Simulation summary

TiO$_2$:Ge (rutile, 5 Ge_Ti in 8 f.u.), one quasi-random cell, stress-free, space group Immm, the ideal rutile cell's axes a ≤ b, single domain at 0 K and fixed strain by DFT (PBEsol) (remark: the same calculation in r2SCAN+rVV10 missed its lab check; undoped rutile TiO2 comes out much too soft) => smallest principal component of the static permittivity tensor 25.4, intermediate principal static dielectric constant 47.6, largest principal static dielectric constant 48.0